First-principles data

## Si(OSiH3)(OH)F–OSiH3 + H2O (aqueous Si–O cleavage assisted by H3PO4, SiO2 cluster model), explicit solvation by 3 further H2O, 1 mol dm⁻³ etchant, by an associative mechanism
ωB97M-V/SMD//B3LYP-D4 results
remark: this method missed its lab check
contribution of the gas-phase electronic energy to Δ‡G at T = 25 °C: -55.0 kJ/mol
continuum solvation component of the Gibbs free energy barrier at 25 °C: 43.7 kJ/mol
ZPE contribution to ΔG‡ at 25 °C: 13.1 kJ/mol
thermal enthalpy contribution to ΔG‡ at 25 °C: -4.4 kJ/mol
entropic component of the activation free energy (−TΔS, 25 °C): 67.1 kJ/mol

## the aqueous cleavage of the Si-O bond of Si(OH)3-OH by H2PO4⁻, 3 further explicit waters, etchant at 1 mol/L, associative path
ωB97M-V/SMD//B3LYP-D4 results
remark: this method missed its lab check
contribution of the gas-phase electronic energy to Δ‡G at T = 25 °C: -108.4 kJ/mol
continuum solvation component of the Gibbs free energy barrier at 25 °C: 112.8 kJ/mol
ZPE contribution to ΔG‡ at 25 °C: 2.4 kJ/mol
thermal enthalpy contribution to ΔG‡ at 25 °C: -0.7 kJ/mol
entropic component of the activation free energy (−TΔS, 25 °C): 52.5 kJ/mol

## aqueous cleavage of the Si-O bond of Si(OH)3-OH by NH2OH (by its O), explicit solvation by 3 further H2O, 1 mol dm⁻³ etchant, by an associative mechanism
ωB97M-V/SMD//B3LYP-D4 results
remark: this method missed its lab check
contribution of the gas-phase electronic energy to Δ‡G at T = 25 °C: 0.6 kJ/mol
continuum solvation component of the Gibbs free energy barrier at 25 °C: 13.7 kJ/mol
ZPE contribution to ΔG‡ at 25 °C: 5.3 kJ/mol
thermal enthalpy contribution to ΔG‡ at 25 °C: -3.5 kJ/mol
entropic component of the activation free energy (−TΔS, 25 °C): 59.0 kJ/mol

## the aqueous cleavage of the Si-Si bond of SiH3-SiH3 (a cluster model of silicon) by water (helped by NH3), 3 further explicit waters, etchant at 1 mol/L, associative path
ωB97M-V/SMD//B3LYP-D4 results
remark: this method missed its lab check
contribution of the gas-phase electronic energy to Δ‡G at T = 25 °C: 55.9 kJ/mol
continuum solvation component of the Gibbs free energy barrier at 25 °C: -33.6 kJ/mol
ZPE contribution to ΔG‡ at 25 °C: 9.0 kJ/mol
thermal enthalpy contribution to ΔG‡ at 25 °C: -0.6 kJ/mol
entropic component of the activation free energy (−TΔS, 25 °C): 49.4 kJ/mol

## Ge–Si bond cleavage in Ge(OH)3-SiH3 (a cluster model of SiGe) by HF2⁻ in aqueous solution, explicit solvation by 3 further H2O, 1 mol dm⁻³ etchant, by an associative mechanism
ωB97M-V/SMD//B3LYP-D4 results
remark: this method missed its lab check; ωB97M-V's barriers for Ge and SiGe are far above those from measured etch rates
contribution of the gas-phase electronic energy to Δ‡G at T = 25 °C: -3.1 kJ/mol
continuum solvation component of the Gibbs free energy barrier at 25 °C: 113.8 kJ/mol
ZPE contribution to ΔG‡ at 25 °C: -7.4 kJ/mol
thermal enthalpy contribution to ΔG‡ at 25 °C: -4.7 kJ/mol
entropic component of the activation free energy (−TΔS, 25 °C): 63.1 kJ/mol

## the aqueous cleavage of the Si-O bond of Si(OH)2-O in the ring Si(OH)2O(Si(OH)2O) (a cluster model of strained SiO2) by HF2⁻, 3 further explicit waters, etchant at 1 mol/L, associative path
ωB97M-V/SMD//B3LYP-D4 results
remark: this method missed its lab check
contribution of the gas-phase electronic energy to Δ‡G at T = 25 °C: -30.4 kJ/mol
continuum solvation component of the Gibbs free energy barrier at 25 °C: 42.7 kJ/mol
ZPE contribution to ΔG‡ at 25 °C: -1.7 kJ/mol
thermal enthalpy contribution to ΔG‡ at 25 °C: -3.0 kJ/mol
entropic component of the activation free energy (−TΔS, 25 °C): 9.0 kJ/mol

## cleavage of the Si–F bond by water, assisted by HF, in the SiH2(SiH3)–F cluster model of halogen-etched silicon in aqueous solution, explicit solvation by 3 further H2O, 1 mol dm⁻³ etchant, by an associative mechanism
ωB97M-V/SMD//B3LYP-D4 results
remark: this method missed its lab check
contribution of the gas-phase electronic energy to Δ‡G at T = 25 °C: 35.2 kJ/mol
continuum solvation component of the Gibbs free energy barrier at 25 °C: -28.6 kJ/mol
ZPE contribution to ΔG‡ at 25 °C: 1.4 kJ/mol
thermal enthalpy contribution to ΔG‡ at 25 °C: -0.1 kJ/mol
entropic component of the activation free energy (−TΔS, 25 °C): 51.1 kJ/mol

## aqueous cleavage of the B-O bond of [B(OH)2F-OSiH3]⁻ (a cluster model of borosilicate glass) by water, 3 further explicit waters, in pure water, dissociative path
ωB97M-V/SMD//B3LYP-D4 results
remark: this method missed its lab check
contribution of the gas-phase electronic energy to Δ‡G at T = 25 °C: -43.4 kJ/mol
continuum solvation component of the Gibbs free energy barrier at 25 °C: 63.9 kJ/mol
ZPE contribution to ΔG‡ at 25 °C: 2.4 kJ/mol
thermal enthalpy contribution to ΔG‡ at 25 °C: 0.6 kJ/mol
entropic component of the activation free energy (−TΔS, 25 °C): 40.9 kJ/mol